1. trigonal Mg6SeS2Te3 in P31m, #157: HSE lattice constant a 7.484 Å, lattice constant c 7.023 Å, density 3.274 g/cm³, mean distance to the nearest neighbour 2.558 Å, shortest distance from Te to its first shell of neighbours 2.724 Å, longest distance from Te to its first shell of neighbours 2.803 Å
2. tetragonal silver zinc tin sulfide in I-42m, #121, pressurized to 4.5 GPa: HSE lattice constant a 5.372 Å, lattice constant c 12.03 Å, density 5.050 g/cm³, mean distance to the nearest neighbour 2.372 Å, shortest distance from Sn to its first shell of neighbours 2.383 Å, longest distance from Sn to its first shell of neighbours 2.383 Å; vs measured: Ag2ZnSnS4 (pirquitasite, I-4) at ambient pressure: density 4.822 g/cm³ (calculated from X-ray cell, X-ray diffraction); Ag2ZnSnS4 (pirquitasite, stannite type, I-42m) at ambient pressure: a = 5.786, c = 10.829 Å
3. orthorhombic ZrVW in Imma, #74: r²SCAN lattice constant a 5.281 Å, lattice constant b 5.326 Å, lattice constant c 7.459 Å, density 10.32 g/cm³, mean distance to the nearest neighbour 2.793 Å
4. monoclinic In3Al3As4P2 in Cm, #8, pressurized to 1 GPa: r²SCAN lattice constant a 15.20 Å, lattice constant b 4.084 Å, lattice constant c 9.763 Å, density 4.486 g/cm³, mean distance to the nearest neighbour 2.449 Å, shortest distance from In to its first shell of neighbours 2.527 Å